DFT results

[DFT-r2SCAN] palladium(II) disulfate (PdS₂O₇) in P2₁/c (remark: without LO-TO splitting): highest phonon wavenumber at q = 0 (without LO–TO splitting) = 1294 cm-1
[DFT-r2SCAN] BaAu₂P₄ (barium gold phosphide) in Fddd, T/K = 300: cubic force at classical thermal amplitudes (% of harmonic) = 18, percent 4-phonon contribution to τ⁻¹ of heat-carrying phonons = 12, percentage contribution of tunneling to thermal conductivity = 8
[r²SCAN+rVV10 and r²SCAN] C₁₂H₁₈BaN₈O₁₀ in C2: main Raman peak position = 210 cm-1, area percentage of the strongest Raman peak = 5, differential Raman cross section per unit volume of the strongest line = 36 ×10⁻⁹ per cm per sr, Raman efficiency (total) = 730 ×10⁻⁹ per cm per sr, average electronic dielectric constant = 2.63
[r²SCAN+rVV10] SrYAgSe₃ (strontium yttrium silver selenide) in P2₁/m: one-dimensional rms displacement of Ag atoms at 298 K = 0.130 Å, one-dimensional rms displacement of Sr atoms at 298 K = 0.107 Å, one-dimensional rms displacement of Y atoms at 298 K = 0.090 Å, one-dimensional rms displacement of Se atoms at 298 K = 0.098 Å
[r²SCAN+SOC] ZnHfO3 in R-3c, holes: thermopower at 900 K for a doping level of 1e+18 cm⁻³ = 833 μV K⁻¹, thermopower at 900 K for a doping level of 1e+19 cm⁻³ = 635 μV K⁻¹, thermopower at 900 K for a doping level of 1e+20 cm⁻³ = 438 μV K⁻¹, thermopower at 900 K for a doping level of 1e+21 cm⁻³ = 251 μV K⁻¹
[r²SCAN+rVV10] GaGeSe in R-3m, at 600 K: frequency ω at which the normalized cumulative κL reaches 50% = 55 cm-1, frequency ω at which the normalized cumulative κL reaches 90% = 106 cm-1
[HSE06+SOC] SrAg₄Sb₂ (strontium silver antimonide) in R-3m, holes: thermopower at 300 K for a doping level of 1e+18 cm⁻³ = -15 μV K⁻¹, thermopower at 300 K for a doping level of 1e+19 cm⁻³ = -14 μV K⁻¹, thermopower at 300 K for a doping level of 1e+20 cm⁻³ = -13 μV K⁻¹, thermopower at 300 K for a doping level of 1e+21 cm⁻³ = 11 μV K⁻¹
[DFT-r2SCAN] matlockite-type neodymium oxychloride, T/K = 600: a-axis lattice thermal conductivity of a single 100 nm grain = 3.3 W m⁻¹ K⁻¹, b-axis κph within one 100 nm crystallite = 3.3 W m⁻¹ K⁻¹, intragrain lattice thermal conductivity along c for a grain size of 100 nm = 0.89 W m⁻¹ K⁻¹
[DFT-r2SCAN] 6H-CdI2 in P3m1 (remark: signs depend on the cell's orientation): SHG coefficient d31 = -1.46 pm/V, SHG coefficient d33 = -0.93 pm/V, SHG coefficient d22 = 0.00 pm/V
[DFT-r2SCAN] TaBaSbO₆ in P-31c, T/K = 600: lattice contribution to the thermal conductivity = 2.3 W m⁻¹ K⁻¹, isotopically pure lattice thermal conductivity = 2.3 W m⁻¹ K⁻¹, lattice thermal conductivity including grain-boundary scattering (100 nm grains) = 2.0 W m⁻¹ K⁻¹, lattice thermal diffusivity = 0.93 mm²/s, heat capacity at constant volume (Cv) = 2.42 MJ/(m³ K), mode-heat-capacity-weighted average anharmonic linewidth as a percentage of frequency = 3.5
[DFT-r2SCAN] PtIn8O8 in Fm-3m, at 600 K: frequency ω at which the normalized cumulative κL reaches 50% = 44 cm-1, frequency ω at which the normalized cumulative κL reaches 90% = 108 cm-1
[DFT-r2SCAN] CaZrNi₂As₂ (calcium zirconium nickel arsenide) in P6₃/mmc: resistivity ρa at T = 300 K = 26 micro-ohm cm, ρ (I ∥ c) at 300 K = 130 micro-ohm cm
[r²SCAN+SOC] Mg₃Cu₂Zn₂P₄ (magnesium copper zinc phosphide) in P-3m1 (remark: The undoped crystal's own electrons and holes change the coefficient by 10 μV/K or more up to 10²⁰ per cm³ at 300 K, up to 10²⁰ at 600 K and up to 10²⁰ at 900 K, and the second set's often at heavier doping and lower temperature too. Those values, of which some even have their sign reversed, hang on the overlap, and on giving electrons and holes the same relaxation time. r2SCAN can close a real gap. HSE06 gives these bands a gap of 0.13 eV): undoped thermopower at 300 K with ∇T along a = 16 μV K⁻¹, undoped thermopower at 600 K with ∇T along a = 23 μV K⁻¹, undoped thermopower at 900 K with ∇T along a = 27 μV K⁻¹, c-axis Seebeck coefficient αc (undoped, T = 300 K) = -132 μV K⁻¹, c-axis Seebeck coefficient αc (undoped, T = 600 K) = -183 μV K⁻¹, c-axis Seebeck coefficient αc (undoped, T = 900 K) = -203 μV K⁻¹
[r²SCAN+SOC] YBiO₃ (yttrium bismuth oxide) in Pnma, holes: maximum power factor divided by relaxation time at 300 K = 5.1 ×10¹⁰ W/(m K² s), maximum power factor divided by relaxation time at 600 K = 14 ×10¹⁰ W/(m K² s), maximum power factor divided by relaxation time at 900 K = 22 ×10¹⁰ W/(m K² s)
[r²SCAN+rVV10 and r²SCAN] Cd2TeSe in P3m1: largest squared electromechanical coupling factor for thickness-shear vibration = 1.9 %, maximum effective transverse piezoelectric coefficient e31,f = 0.23 C/m², highest piezoelectric harvester figure of merit = 0.6 GPa
[DFT-r2SCAN] intermetallic Mg₃Pt₂Au in P4/mmm: Drude plasma energy = 6.7 eV, rms Fermi velocity √⟨v_F²⟩ = 1.08 ×10⁶ m/s, N_↑(EF) + N_↓(EF) = 0.24 per eV per atom, EPC constant λ = 0.22, transport electron-phonon coupling constant = 0.22, phonon energy ħω where cumulative λtr(ω) reaches λtr/2 = 8.3 meV
[DFT-r2SCAN] zinc hydroxyfluoride (Zn(OH)F) in Pnma: one-dimensional rms displacement of Zn atoms at 0 K = 0.044 Å, one-dimensional rms displacement of O atoms at 0 K = 0.058 Å, one-dimensional rms displacement of H atoms at 0 K = 0.136 Å, one-dimensional rms displacement of F atoms at 0 K = 0.064 Å
[DFT-r2SCAN] digold trioxide (Au₂O₃) in Fdd2: energy of the nonpolar reference structure relative to the polar phase = 60.1 meV per atom
[DFT-HSE06] Ga₂V₂O₇ (gallium vanadium oxide) in C2/c: high-frequency relative permittivity = 4.48, index of refraction = 2.12, birefringence δ = 0.261, sub-bandgap reflectance = 0.128, electronic polarizability = 16.8 Å³ per formula unit
[DFT-r2SCAN] Lu₃Y₁₃O₂₄ (lutetium yttrium oxide) in P1: refractive index for light polarized at θ = 66° from z and φ = 62° from x = 1.942, refractive index for light polarized at θ = 38° from z and φ = −63° from x = 1.943, refractive index for light polarized at θ = 63° from z and φ = 165° from x = 1.944
[r²SCAN+SOC] InSbSe4 in P2/m (remark: The undoped crystal's own electrons and holes change the coefficient by 10 μV/K or more up to 10²⁰ per cm³ at 300 K, up to 10²¹ at 600 K and up to 10²¹ at 900 K, and the second set's often at heavier doping and lower temperature too. Those values, of which some even have their sign reversed, hang on the overlap, and on giving electrons and holes the same relaxation time. r2SCAN can close a real gap. HSE06 gives these bands a gap of 0.11 eV): intrinsic conductivity normalised by the scattering time τ along the axis of highest σ at 300 K = 19 ×10¹⁸ per Ω m s, intrinsic conductivity normalised by the scattering time τ along the axis of highest σ at 600 K = 21 ×10¹⁸ per Ω m s, intrinsic conductivity normalised by the scattering time τ along the axis of highest σ at 900 K = 24 ×10¹⁸ per Ω m s, electrical conductivity divided by relaxation time (undoped, second-best conducting axis, 300 K) = 13 ×10¹⁸ per Ω m s, electrical conductivity divided by relaxation time (undoped, second-best conducting axis, 600 K) = 17 ×10¹⁸ per Ω m s, electrical conductivity divided by relaxation time (undoped, second-best conducting axis, 900 K) = 23 ×10¹⁸ per Ω m s
[r²SCAN and r²SCAN+rVV10] AlCdSbSe in R3m: max. polar LO freq. = 366 cm-1
[r²SCAN and r²SCAN+rVV10] CaMgTe₂ (calcium magnesium telluride) in R-3m: low-frequency dielectric constant = 14.9
[DFT-r2SCAN] trigonal lanthanum scandium borate: band center of the strongest IR absorption = 1216 cm-1, band strength A of the most intense IR absorption = 7763 km/mol, IR intensity summed over all modes = 22250 km/mol, max. polar LO freq. = 1415 cm-1